Formula	Space group	Case	Method	Remark	Result	experiment
Fe2Se3	C2/m	-	r2SCAN	-	elastic tensor component C$_{11}$ 80.2 GPa; elastic tensor component C$_{12}$ 23.8 GPa; elastic tensor component C$_{13}$ 36.0 GPa; elastic tensor component C$_{22}$ 92.3 GPa; elastic tensor component C$_{23}$ 35.6 GPa; elastic tensor component C$_{33}$ 93.8 GPa	-
ZnAg$_2$Mg	I$\bar{4}$m2, no. 119	-	r2SCAN	-	bare Drude plasma energy 7.37 eV; minimum unscreened plasma energy over polarizations 5.88 eV; lowest plasmon energy 8.70 eV; −Re(ε)/Im(ε) at a wavelength of 633 nm 1.2; solar absorptance α$_s$ (opaque) 21 %; VLT (10 nm film) 23 %	-
NbCoAs2	Pnma	-	r2SCAN	-	niobium electric field gradient (V$_{zz}$) -3.36 ×10²¹ V/m²; EFG asymmetry parameter η at the Nb site 0.18; absolute value of eQV_zz/h at the niobium nucleus 26.0 MHz; Nb NQR frequency ν$_{NQR}$ (highest line) 4.33 MHz; cobalt electric field gradient (V$_{zz}$) -1.21 ×10²¹ V/m²; EFG asymmetry parameter η at the Co site 0.46	-
AuInTe2	P-4m2	-	HSE06	-	calculated energy gap including spin-orbit interaction 0.00 eV	-
Ir$_8$La$_3$Sr	R3m, no. 160	-	r2SCAN	-	imaginary dielectric function ε$_2$ (interband only) at 0.5 eV 65; imaginary dielectric function ε$_2$ (interband only) at 0.75 eV 62; imaginary dielectric function ε$_2$ (interband only) at 1 eV 54; imaginary dielectric function ε$_2$ (interband only) at 1.25 eV 65; imaginary dielectric function ε$_2$ (interband only) at 1.5 eV 57; imaginary dielectric function ε$_2$ (interband only) at 2 eV 34	-
Zn$_{14}$Co$_3$Gd$_2$	R$\bar{3}$m, no. 166	-	r2SCAN	-	gadolinium electric field gradient (V$_{zz}$) -1.13 ×10²¹ V/m²; EFG asymmetry parameter η at the Gd site 0.48; absolute value of eQV_zz/h at the gadolinium nucleus 34.6 MHz; Gd NQR frequency ν$_{NQR}$ (highest line) 17.9 MHz; cobalt electric field gradient (V$_{zz}$) -3.54 ×10²¹ V/m²; EFG asymmetry parameter η at the Co site 0.46	-
Ga$_4$MgY	Immm, no. 71	-	r2SCAN	-	bare Drude plasma energy 4.96 eV; minimum unscreened plasma energy over polarizations 3.84 eV; lowest plasmon energy 13.92 eV; −Re(ε)/Im(ε) at a wavelength of 633 nm 0.11; solar absorptance α$_s$ (opaque) 36 %; VLT (10 nm film) 13 %	-
Co$_2$LaGe	P6$_3$/mmc, no. 194	-	r2SCAN	-	logarithmic volume derivative of the magnetic moment 1.05; bulk modulus −V(∂P/∂V) 84.7 GPa	-
Cu$_2$TiZrGe$_4$	P4mm, no. 99	-	r2SCAN	-	volume-normalized absorption cross section of a small nanosphere in water (400–700 nm) 12 μm²/μm³; volume-normalized absorption cross section of a small nanosphere in water (700–1350 nm) 4.2 μm²/μm³	-
MgAg5Zn4	P4/mmm	-	r2SCAN	-	imaginary dielectric function ε$_2$ (interband only) at 3 eV 11; imaginary dielectric function ε$_2$ (interband only) at 5 eV 2.8	-
Pt$_2$RhSr$_8$	C2/m, no. 12	-	r2SCAN	-	rhodium electric field gradient (V$_{zz}$) -2.66 ×10²¹ V/m²; EFG asymmetry parameter η at the Rh site 0.31	-
WV$_2$Br$_{12}$	C2/m, no. 12	-	r2SCAN+U+rVV10	-	average electron effective mass 1.60 m_0	-
KRbI$_2$	R$\bar{3}$m, no. 166	-	HSE06	-	calculated bandgap energy 4.96 eV	-
PuPbK$_2$S$_4$	P2/m, no. 10	-	r2SCAN+rVV10 shifted to the HSE06 gap	-	calculated absorption onset relative to the band gap 0.38 eV; direct absorption onset at α = 10 μm⁻¹ 1.84 eV; optical absorption coefficient for vertical transitions at a wavelength of 589 nm 5.5 per μm; ideal solar conversion efficiency of a 0.5 micron thick PV cell without phonon-assisted absorption 21.6 %	-
CuSrSb$_2$	P4/nmm, no. 129	-	r2SCAN+rVV10	-	mass density 6.33 g/cm³	-
C$_4$H$_5$O$_3$F$_3$	P$\bar{1}$, no. 2	-	r2SCAN+rVV10	-	C 2p orbital occupancy per atom 2.2; mean energy of the filled carbon 2p states measured from the valence band edge -5.11 eV; H 1s orbital occupancy per atom 0.6; mean energy of the filled hydrogen 1s states measured from the valence band edge -5.26 eV; O 2p orbital occupancy per atom 4.7; mean energy of the filled oxygen 2p states measured from the valence band edge -3.45 eV	-
Sr2Pd4AgIn3	P-4m2	-	r2SCAN	-	Sr 4d partial density of states at the Fermi level per eV per Sr atom 0.43; Pd 4d partial density of states at the Fermi level per eV per Pd atom 0.21; Ag 4d partial density of states at the Fermi level per eV per Ag atom 0.051; In 5s partial density of states at the Fermi level per eV per In atom 0.076; In 5p partial density of states at the Fermi level per eV per In atom 0.67	-
InAg	C2/m, no. 12	-	r2SCAN	-	imaginary dielectric function ε$_2$ (interband only) at 3 eV 8.1; imaginary dielectric function ε$_2$ (interband only) at 5 eV 2.4	-
Ir2Sn3	P63/mmc	-	r2SCAN	-	average interband contribution to Im(ε) in the 800–2500 nm range 24	-
Fe$_3$Nb$_2$Si	P6$_3$/mmc, no. 194	-	r2SCAN	-	modulus of rigidity (G) 109 GPa; tensile modulus 272 GPa; Poisson ratio 0.25; mass density 7.89 g/cm³; bulk modulus −V(∂P/∂V) 178 GPa; Ranganathan–Ostoja-Starzewski anisotropy index 0.22	-
KEuHgBi	F-43m	-	r2SCAN+rVV10	-	magnetic moment at the Eu site 6.94 μ_B; magnetic moment at the Bi site -0.08 μ_B	-
YNi4Al	Cmmm	-	r2SCAN	metallic, and in good metals electrons carry most of the heat	electronic heat conductivity λ$_e$ at 300 K by the Wiedemann–Franz–Lorenz law 56 W/m·K; Pugh's ductility index (B/G) 2.08; longitudinal wave speed c$_L$ 5.96 km s⁻¹; transverse acoustic velocity 3.23 km s⁻¹; v$_m$ 3.60 km s⁻¹; T$_D$ 447 K; κ$_L$,min 1.2 W/m·K	YNi4Al (Haucke compound, P6/mmm): Debye temperature 449.4 K (polycrystal, calorimetric, low-temperature calorimetry)
SnLiCsTe$_2$	C2/m, no. 12	-	r2SCAN+rVV10	-	absolute value of eQV_zz/h at the lithium nucleus 0.030 MHz; Li NQR frequency ν$_{NQR}$ (highest line) 0.016 MHz; tin electric field gradient (V$_{zz}$) -15.8 ×10²¹ V/m²; EFG asymmetry parameter η at the Sn site 0.06	-
Sr2MgFeO6	Fm-3m	-	r2SCAN+U	-	plasma frequency 2.10 eV; rms band velocity at the Fermi level 2.69 ×10⁵ m/s; interconnect figure of merit ρλ 31.6 ×10⁻¹⁶ Ω m²; charge-current spin polarization P$_j$ -100 %	-
ThAl$_2$Ba$_3$O$_8$	P$\bar{3}$m1, no. 164	-	r2SCAN	-	valence-band hole effective mass within the ab plane 6.7 m_0; m*$_h$,∥c 4.1 m_0	-
K5Eu2Si4O13F	P21/m	-	r2SCAN	-	average QTAIM charge of K 0.86 e; average QTAIM charge of Eu 2.17 e; average QTAIM charge of Si 3.31 e; average QTAIM charge of O -1.62 e; average QTAIM charge of F -0.85 e	-
D019 PtCo$_3$	-	-	r2SCAN	-	modulus of rigidity (G) 96.8 GPa; tensile modulus 255 GPa; Poisson ratio 0.32; mass density 12.9 g/cm³; bulk modulus −V(∂P/∂V) 229 GPa; Ranganathan–Ostoja-Starzewski anisotropy index 0.16	-
AlPdIrTi	I$\bar{4}$m2, no. 119	193Ir nuclear gamma resonance (NGR) spectrum	r2SCAN	-	iridium isomer shift referenced to metallic iridium 0.55 mm/s	-
IrNi$_3$	Imm2, no. 44	-	r2SCAN	-	imaginary dielectric function ε$_2$ (interband only) at 3 eV 15; imaginary dielectric function ε$_2$ (interband only) at 5 eV 5.1	-
SnMgSi$_2$O$_6$	C2/c, no. 15	-	r2SCAN	-	formation energy relative to the convex hull 93 meV atom⁻¹; atomisation energy per atom 5.76 eV/atom; mass density 3.71 g/cm³; heat of formation with spin-orbit effects included -2.626 eV/atom	-
La2IrAgZn	P21/m	-	r2SCAN	-	elastic tensor component C$_{46}$ 4.4 GPa	-
RuMoMg$_2$	P4mm, no. 99	-	r2SCAN	-	Mo 4d orbital occupancy per atom 5.5; barycentre of the filled part of the Mo 4d band referenced to the Fermi energy -2.44 eV; Ru 4d orbital occupancy per atom 7.5; barycentre of the filled part of the Ru 4d band referenced to the Fermi energy -2.88 eV	-